{"formula": "AlN", "case": "oxygen-on-nitrogen substitution complexed with a scandium-on-aluminum substitution (ON–ScAl), charge 0, spin 1/2, about C1 symmetry, nucleus: N with 4 Al at 1.87 to 1.90 Å, 3.6 Å from the atom with the most spin", "xc": "r2SCAN on HSE06 geometries", "CQ(¹⁴N) [MHz]": -0.24, "site spin magnetisation (Voronoi-cell integration) [electrons]": 0.052}